Q: What does DFT (r2SCAN) give for a (001)-oriented anti-ThCr2Si2-type Gd2BiO2 surface (top layer Bi, then Gd and, on the other side, top layer Gd, then 2 O)?
A: The mean E_surf is 1.28 J/m^2 and the mean surface stress (fxx + fyy)/2 (tension positive) is 0.0 N/m.

Q: What does DFT (r2SCAN) give for the (111) surface of Cr4GeS8 (F-43m) (ending in Ge over 4 S and, on the other side, ending in Cr over 4 S)?
A: The mean E_surf is 0.54 J/m^2 and the mean surface stress (fxx + fyy)/2 (tension positive) is 0.0 N/m.

Task: estimate the r2SCAN+rVV10 result for a (0001)-oriented 6R-tantalum disulfide surface (R3m, No. 160) (top layer S, then Ta, S and S and, on the other side, top layer S, then Ta, S, S, Ta and S).
Answer: mean E_surf 0.21 J/m^2, cleavage energy 26.3 meV/Å² and mean surface stress (fxx + fyy)/2 (tension positive) -0.1 N/m

Q: What does DFT (r2SCAN) give for a (110)-oriented Ca2SnGe2 surface (P4/mbm, No. 127) (top layer Ca, then 2 Sn and, on the other side, top layer Ge, then Ca2Ge2)?
A: The mean E_surf is 0.69 J/m^2 and the mean surface stress (fxx + fyy)/2 (tension positive) is 0.9 N/m.

Task: estimate the DFT (r2SCAN) result for a (110)-oriented FeSi64 surface (P-43m, No. 215) (top layer 16 Si, then 16 Si and 16 Si and, on the other side, top layer FeSi16, then 16 Si).
Answer: mean E_surf 1.63 J/m^2 and mean surface stress (fxx + fyy)/2 (tension positive) 0.8 N/m

Task: estimate the r2SCAN+U result for a (01-15)-oriented SrNi4O8 surface (R-3m, No. 166) (top layer O, then O and SrNi2 and, on the other side, top layer 2 O, then 2 Ni).
Answer: mean E_surf 0.84 J/m^2 and mean surface stress (fxx + fyy)/2 (tension positive) 1.6 N/m

Task: estimate the r2SCAN+rVV10 result for the (210) facet of magnesium telluride (MgTe) (F-43m, No. 216) (top layer half a layer of Te, then Mg).
Answer: mean E_surf 0.66 J/m^2, occupied surface-state level above the bulk VBM 1.42 eV and mean surface stress (fxx + fyy)/2 (tension positive) 0.5 N/m

Task: estimate the DFT (r2SCAN) result for the (001) surface of BaSbF6 (C2/m) (ending in Ba over F and, on the other side, ending in F over 2 F).
Answer: mean E_surf 0.060 J/m^2 and mean surface stress (fxx + fyy)/2 (tension positive) 0.2 N/m

Task: estimate the DFT (r2SCAN) result for the (021) surface of BaAl2Si3O4N4 (Cmc21) (ending in half a plane of Ba over Si and, on the other side, ending in half a plane of Ba over Al).
Answer: mean E_surf 1.95 J/m^2 and mean surface stress (fxx + fyy)/2 (tension positive) 1.0 N/m

Task: estimate the DFT (r2SCAN) result for a (111)-oriented ScCo3C surface (Pm-3m, No. 221) (top layer ScCo3, then C and, on the other side, top layer C, then ScCo3).
Answer: mean E_surf 2.41 J/m^2 and mean surface stress (fxx + fyy)/2 (tension positive) 1.9 N/m

Q: What does DFT (r2SCAN) give for a (001)-oriented TbCo4B4 surface (P4_2/nmc, No. 137) (top layer 2 Co, then 2 B and, on the other side, top layer Tb, then 2 Co)?
A: The mean E_surf is 2.25 J/m^2 and the mean surface stress (fxx + fyy)/2 (tension positive) is 2.5 N/m.

Task: estimate the DFT (r2SCAN) result for a (101)-oriented orthorhombic distrontium germanide surface (top layer Sr, then Ge and, on the other side, top layer Sr, then SrGe).
Answer: mean E_surf 0.73 J/m^2 and mean surface stress (fxx + fyy)/2 (tension positive) 0.5 N/m

Q: What does DFT (r2SCAN) give for a (100)-oriented CaLaMgZn surface (P4mm, No. 99) (top layer CaLa, then MgZn and, on the other side, top layer MgZn, then CaLa)?
A: The mean E_surf is 0.88 J/m^2 and the mean surface stress (fxx + fyy)/2 (tension positive) is 0.7 N/m.

Q: What does DFT (r2SCAN) give for a (001)-oriented DyPd2Si2 surface (I4/mmm, No. 139) (top layer half a layer of Si, then Dy and, on the other side, top layer half a layer of Si, then 2 Pd)?
A: The mean E_surf is 1.65 J/m^2 and the mean surface stress (fxx + fyy)/2 (tension positive) is 1.3 N/m.

Q: What does r2SCAN+U give for a (001)-oriented Sc3WO7 surface (C222_1, No. 20) (top layer half a layer of Sc2O3, then 2 O)?
A: The mean E_surf is 1.00 J/m^2, the occupied surface-state level above the bulk VBM is 0.25 eV and the mean surface stress (fxx + fyy)/2 (tension positive) is 1.0 N/m.

Task: estimate the DFT (r2SCAN) result for the (001) surface of FeSeS (Pmn21) (ending in S over Fe and, on the other side, ending in Se over Fe).
Answer: mean E_surf 1.49 J/m^2 and mean surface stress (fxx + fyy)/2 (tension positive) 1.6 N/m

Task: estimate the DFT (r2SCAN) result for a (001)-oriented Mg2HgZnS4 surface (I-42m, No. 121) (top layer half a layer of HgZn, then 2 S).
Answer: mean E_surf 0.65 J/m^2, occupied surface-state level above the bulk VBM 0.34 eV and mean surface stress (fxx + fyy)/2 (tension positive) -0.1 N/m

Task: estimate the DFT (r2SCAN) result for the (110) surface of HfTaFe4 (F-43m) (ending in half a plane of Fe over HfTaFe2).
Answer: mean E_surf 2.83 J/m^2 and mean surface stress (fxx + fyy)/2 (tension positive) 2.0 N/m

Task: estimate the DFT (r2SCAN) result for a (110)-oriented Ni8Ge surface (I4/mmm, No. 139) (top layer 3 Ni, then 3 Ni and, on the other side, top layer Ni2Ge, then 3 Ni).
Answer: mean E_surf 2.18 J/m^2 and mean surface stress (fxx + fyy)/2 (tension positive) 2.7 N/m

Task: estimate the DFT (r2SCAN) result for the (11-20) surface of Mg3Ga2S6 (R3) (ending in Ga2S3 over S and, on the other side, ending in MgS2 over 2 Mg).
Answer: mean E_surf 0.51 J/m^2, occupied surface-state level above the bulk VBM 0.34 eV and mean surface stress (fxx + fyy)/2 (tension positive) 0.3 N/m

Q: What does DFT (r2SCAN) give for a (11-20)-oriented La5Ru19P12 surface (P-62m, No. 189) (top layer 2 P, then 2 Ru and, on the other side, top layer La, then 2 Ru and 2 P)?
A: The mean E_surf is 1.92 J/m^2 and the mean surface stress (fxx + fyy)/2 (tension positive) is 1.4 N/m.

Q: What does DFT (r2SCAN) give for a (001)-oriented BaNd2PtO5 surface (P4/mbm, No. 127) (top layer half a layer of O, then Nd2O and, on the other side, top layer half a layer of O, then BaPt)?
A: The mean E_surf is 1.53 J/m^2, the energy of the lowest unoccupied surface state below the CBM is 1.60 eV and the mean surface stress (fxx + fyy)/2 (tension positive) is -0.1 N/m.

Q: What does DFT (r2SCAN) give for a (10-10)-oriented ferroelectric lithium tantalate surface (top layer O, then LiTaO)?
A: The mean E_surf is 1.42 J/m^2, the occupied surface-state level above the bulk VBM is 0.36 eV, the energy of the lowest unoccupied surface state below the CBM is 0.12 eV and the mean surface stress (fxx + fyy)/2 (tension positive) is -0.5 N/m.

Q: What does r2SCAN+rVV10 give for the (01-12) surface of Ga7Te10 (R32) (ending in 2 Te over 2 Ga and, on the other side, ending in 2 Ga over Te)?
A: The mean E_surf is 0.56 J/m^2 and the mean surface stress (fxx + fyy)/2 (tension positive) is -0.1 N/m.

Q: What does DFT (r2SCAN) give for a (11-20)-oriented Sc6CoAl2 surface (P-62m, No. 189) (top layer 2 Sc, then CoAl2 and, on the other side, top layer Sc, then 2 Sc)?
A: The mean E_surf is 1.29 J/m^2 and the mean surface stress (fxx + fyy)/2 (tension positive) is 1.0 N/m.

Q: What does DFT (r2SCAN) give for the (0001) surface of Mg2Pd3Cu (P-3m1) (ending in Mg over Pd and, on the other side, ending in Pd over Mg)?
A: The mean E_surf is 1.52 J/m^2 and the mean surface stress (fxx + fyy)/2 (tension positive) is 1.0 N/m.

Q: What does DFT (r2SCAN) give for a (101)-oriented LaAg2Si2 surface (I4/mmm, No. 139) (top layer Ag, then Si and, on the other side, top layer La, then Ag)?
A: The mean E_surf is 1.36 J/m^2 and the mean surface stress (fxx + fyy)/2 (tension positive) is 0.8 N/m.

Task: estimate the DFT (r2SCAN) result for a (310)-oriented quadruple perovskite CaCu3Mn4O12 surface (Im-3, No. 204) (top layer O, then CuMn2 (out of Cu2Mn2) and O and, on the other side, top layer Cu (out of Cu2Mn2), then 3 O).
Answer: mean E_surf 1.50 J/m^2 and mean surface stress (fxx + fyy)/2 (tension positive) 0.8 N/m

Task: estimate the DFT (r2SCAN) result for a (01-11)-oriented LiYCu2P2 surface (P-3m1, No. 164) (top layer Li, then Cu and, on the other side, top layer Cu, then P).
Answer: mean E_surf 0.96 J/m^2 and mean surface stress (fxx + fyy)/2 (tension positive) 1.3 N/m

Q: What does DFT (r2SCAN) give for a (0001)-oriented Ti3Rh2In3 surface (P-62m, No. 189) (top layer Rh2In3, then 3 Ti and, on the other side, top layer 3 Ti, then Rh2In3)?
A: The mean E_surf is 1.76 J/m^2 and the mean surface stress (fxx + fyy)/2 (tension positive) is 0.5 N/m.

Task: estimate the DFT (r2SCAN) result for a (010)-oriented BaCaCuF6 surface (Imma, No. 74) (top layer half a layer of F, then Cu and, on the other side, top layer half a layer of F, then BaCaF2).
Answer: mean E_surf 0.31 J/m^2, energy of the lowest unoccupied surface state below the CBM 0.29 eV and mean surface stress (fxx + fyy)/2 (tension positive) -0.7 N/m

Q: What does DFT (r2SCAN) give for a (101)-oriented Mg3HfRh4 surface (P4/mmm, No. 123) (top layer 2 Rh, then MgHf and, on the other side, top layer 2 Mg, then 2 Rh)?
A: The mean E_surf is 2.15 J/m^2 and the mean surface stress (fxx + fyy)/2 (tension positive) is 1.6 N/m.